Simulation summary

When Ba2SrRuS6 (I4/m) (at 1.5 GPa) is calculated with DFT-r2SCAN, the total magnetic moment per atom is 0.00 Bohr magnetons per atom.
When NpAsS (P4/nmm, No. 129) (+1.5% equibiaxial strain in (001)) is calculated with r2SCAN+SOC, the total magnetic moment per atom is 1.19 Bohr magnetons per atom.